hydroxylated α-Al2O3(0001) (15.3 bridging OH/nm²), N atom (in a molecule with no bond to the surface; bonded to 2 C and Si; accepting an H bond from O; one of 2 alike) of intact adsorbed SiMe2(NMe2)2, 0.73 nm⁻² coverage | HSE06 ΔSCF on r2SCAN+rVV10 geometries (remark: not checked against measurements) | N 1s binding energy shift relative to N bonded to 2 C and one Si in gas-phase SiMe2(NMe2)2: -0.44 eV
GaInO4Zn (space group P2/m), complex of hafnium incorporated on the indium sublattice and a zinc-on-gallium antisite defect, Ga and Zn ordered in rows, charge +1, spin 1/2, on the In site with 6 O at a mean 2.19 Å, about Cs symmetry, nucleus: Zn with 4 O at 1.96 to 1.99 Å, part of the defect, 2.64 Å from the atom with the most spin | PBEsol on HSE06 geometries (remark: not a gapped ground state in this method) | quadrupole coupling constant of ⁶⁷Zn: 4.51 MHz | N↑ − N↓ in the atom's Voronoi cell: 0.017 electrons
CdTe (space group F-43m) doped with 2.3×10²⁰ cm⁻³ Li occupying 1.56% of the Cd sublattice, periodic doping, neutral charge state, lattice vectors held at pristine r2SCAN+rVV10 values, SOC off | LAK on r2SCAN geometries (remark: not checked against measurements) | valence band maximum relative to the Fermi level in the undoped crystal with the same hole density and a uniform neutralising background: 0.080 eV
Cl loss from adsorbed Al(CH3)2Cl to give Al(CH3)2* and Cl* on the Al/Rh termination of RhAl(110) after preadsorption of 7.9 CH3/nm², in-plane cell area 1.01 nm² | rev-vdW-DF2 (remark: this method missed its lab check on clean surfaces' barriers; the saddle has no imaginary mode on a rigid slab; the layer rearranges into a higher form than its reference, and a lower one may exist; it binds differently on the clean surface) | TS energy shift, covered minus clean surface, gas-referenced: 3.34 eV
one Ru atom on free-standing pristine monolayer 1T-PtS2 | HSE06+rVV10 on r2SCAN+rVV10 geometries (remark: the same calculation in r2SCAN+rVV10 missed its lab check; may not be converged; at its deepest site the atom has taken the place of one Pt, which it pushed off) | depth of the deepest binding site below the free-atom energy (positive if bound): 3.03 eV
(100)-oriented HfF4 surface, reaction Hf(OH)2* + 2 F* → Hf vacancy + HfF2(OH)2(g) at a top Hf atom (originally bonded to 6 F), surface area of 1.52 nm² per cell | RPBE//r2SCAN+rVV10 (remark: not checked against measurements) | desorption energy of the etching product: 1.28 eV
alpha-BMo, (111)-oriented single crystal, current direction [1-10], completely diffuse boundary scattering at the surfaces | r2SCAN + a Boltzmann size-effect model (remark: not checked against measurements; its bulk resistivity comes from a calculation that missed its lab check) | line resistivity at 295 K (5 nm CD, aspect ratio 1): 26.1 μΩ cm | line resistivity at 295 K (10 nm CD, aspect ratio 1): 19.1 μΩ cm | line resistivity at 295 K (20 nm CD, aspect ratio 1): 15.4 μΩ cm
AlSb (space group F-43m), H interstitial at the Sb-core 30° Shockley partial dislocation, Burgers vector 1/6⟨112⟩, line along ⟨110⟩, glide plane (111), core structure: glide set, with its core atoms paired along the line, one defect per 17.5 Å of line | HSE06 on r2SCAN geometries (remark: the same calculation in r2SCAN missed its lab check in Si; the core shifts or is rebuilt, so it depends on the defects' spacing; includes the potential of a charged line, which depends on the cell) | defect–dislocation binding energy at EF = EV + 0.14 eV, positive for attraction: 0.05 eV | defect–dislocation binding energy at EF = EV + 1.01 eV, positive for attraction: 0.89 eV
clean GaN(10-10) surface, surface N atom (bonded to 3 Ga, and to C of the adsorbate; 0.1 Å below the adsorbate-free surface's top heavy atom) beside intact adsorbed CoCp(CO)2, 1.01 nm⁻² coverage | r2SCAN on r2SCAN+rVV10 geometries | Bader charge on N in the ground state: -1.50 e | q_Bader(N) with the core hole (hole charge included): -1.32 e
Co(0001) surface carrying 28.5 adsorbed hydrogen atoms per nm², with no termination before adsorption, reaction H(g) → H(surface), surface area of 0.63 nm² per cell | rev-vdW-DF2//r2SCAN+rVV10 (remark: r2SCAN+rVV10 missed its lab check; a lower structure may exist; its electronic state is in doubt) | mean energy change of the reaction on going from zero to this coverage: -2.70 eV
NiCl2* dissociation to NiCl* and Cl* on the Ni/Si-terminated NiSi(111) surface at a preadsorbed Ni coverage of 7.8 nm⁻², in-plane cell area 1.16 nm² | harmonic transition-state theory on r2SCAN+rVV10//rev-vdW-DF2 (remark: the same calculation in rev-vdW-DF2 missed its lab check on clean surfaces' barriers; it may split as it lands; the barrier may be too high, as the path starts above the reactants' lowest state; the saddle has no imaginary mode on a rigid slab) | lg(k_fwd/s⁻¹) at 200 °C: 10.1 | lg(k_fwd/s⁻¹) at 300 °C: 10.5 | lg(k_fwd/s⁻¹) at 400 °C: 10.8
RuTi (space group Pm-3m), carbon at an interstitial site, C in its ground-state site, adjacent to 2 Ru and 4 Ti, diamond as the carbon reference state | r2SCAN+rVV10 on rescaled r2SCAN geometries (remark: not checked against measurements) | E_sol (no ZPE): 1.52 eV
isolated Zn atom on Cl–Si(111) with one Cl bonded to every outermost Si atom | HSE06//r2SCAN+rVV10 (remark: the same calculation in r2SCAN+rVV10 missed its lab check on barriers; a barrier under about 0.01 eV isn't resolved) | Ea for hopping along the fast-diffusion direction: 0.008 eV
amorphous indium gallium oxide with an atomic In:Ga ratio of 1:5, O atom (bonded to 2 In and 2 Ga at 1.88 to 2.31 Å), quenched structure 7, no defects | HSE06 on r2SCAN geometries (remark: such values missed their lab check; a learned potential made the glass) | ¹⁷O quadrupole coupling C_Q (eQV_zz/h): -2.14 MHz
4H-SiC (space group P63mc), Sc on Si's site next to a vacancy of C, 4H polytype, charge -2, spin 1/2, on the hexagonal site of C and the quasi-cubic site of Si, about Cs symmetry, nucleus: Si with 4 C at 1.85 to 1.89 Å, 5.25 Å from the atom with the most spin, mean of 2 alike | r2SCAN on HSE06 geometries (remark: the isotropic part lacks core polarization) | ²⁹Si isotropic hf coupling (Axx + Ayy + Azz)/3: -10.2 MHz | anisotropic HF interaction constant b for ²⁹Si (defined by A∥ = a + 2b): -1.09 MHz
ordered In0.25Al0.75As (space group P-43m), boron incorporated on the aluminum sublattice, alloy with an ordered atomic arrangement | DD-RSH-CAM | stable dopant charge state q (the only one): 0.00 e
monoclinic HfO2, complex of fluorine incorporated on the oxygen sublattice and sulfur incorporated on the oxygen sublattice, charge 0, spin 1/2, on the O site with 3 Hf at a mean 2.08 Å and the O site with 3 Hf at a mean 2.08 Å, about C1 symmetry, nucleus: S with 4 Hf at 2.40 to 3.03 Å, 1 F at 2.63 Å and 2 O at 2.73 to 2.75 Å, part of the defect, 2.4 Å from the atom with the most spin | PBEsol on HSE06 geometries (remark: this charge is never the stable one; the isotropic part lacks core polarization) | A_iso(³³S): -2.66 MHz | ³³S axial hyperfine coupling constant b (where A∥ = a + 2b): 0.52 MHz
ordered Mg0.25Zn0.75Se (space group P-43m), cobalt at an interstitial site, atomically ordered alloy, growth limit most favourable to defect formation, cobalt chemical potential of 0 eV measured from the element | r2SCAN with HSE06 band edges (remark: a lower state may be missing; an unsure finite-size correction; not checked against measurements) | energy of formation for net charge +3 with the electron chemical potential at the VBM: 0.37 eV
GeO2 with an amorphous structure, one triplet O2 molecule | r2SCAN on r2SCAN+rVV10 geometries (remark: not checked against measurements; a learned potential made the glass; the search can miss sites where the gas takes an electron or reacts; in some cells the barrier is only a lower bound for its path) | overall permeation barrier along the optimal minimum-energy path (MEP) through the glass, referenced to the isolated gas species (5-cell median): 0.66 eV | median diffusion barrier over 5 cells (highest point on the lowest-barrier path through the glass, relative to the lowest-energy site): 0.75 eV
polar orthorhombic (Pca21) Hf0.5Zr0.5O2 with Ge on 3.12% of the cation sites and Ce on 3.12% of the cation sites, stress-free, one quasi-random Hf15Zr15GeCeO64 cell, uniform polarization reversal with the polar and spacer layers swapping roles | r2SCAN+rVV10 (remark: not checked against measurements) | energy difference between the reversed and initial states at fixed dopant positions: 2.0 meV per formula unit | Psp (half the switching charge along c): 48.8 μC/cm2
gaseous Mo(CH3CH2O)Cl3 | r2SCAN-D4//ωB97X-D3(BJ) (remark: the singlet is spin-contaminated, so the true gap may be twice this) | ΔEST (singlet minus triplet): 41.0 kJ/mol
oxygen vacancy near the interface between Al2O3 and Ga-terminated GaAs(001), 4.7 Å into the amorphous Al2O3 from interface 2, the lower cation-terminated (001) face of GaAs against Al2O3, at a site bonded to 4 Al | HSE06 (remark: one site in one model) | net spin moment, q = 0: 0.00 μ_B | smallest Al-Al interatomic distance across the vacant site (charge state 0): 2.64 Å
amorphous InGaZnO_x (In/Ga/Zn molar ratio 10/1/1), O atom (bonded to 3 In; 3.29 Å from the defect) at an O vacancy (charge 0; the missing O was bonded to 4 In; nearest metals In at 1.7 Å, In at 2.0 Å, In at 2.5 Å, In at 2.9 Å and Zn at 3.7 Å) | r²SCAN (remark: not checked against measurements; a learned potential made the glass; with the core hole its sign may differ) | O 1s binding energy shift in the initial-state approximation, relative to the O mean in the pristine film: -0.27 eV | initial-state contribution to the O 1s binding energy shift, referenced to the same atom with no defect present: -0.14 eV
amorphous InGaZnO_x (In/Ga/Zn molar ratio 2/1/2), O atom (bonded to 2 In and 1 Ga at 1.83 to 2.15 Å) (the higher in coupling of 2 such), quenched structure 7, no defects | HSE06 on r2SCAN geometries (remark: such values missed their lab check; a learned potential made the glass) | ¹⁷O quadrupole coupling C_Q (eQV_zz/h): 5.91 MHz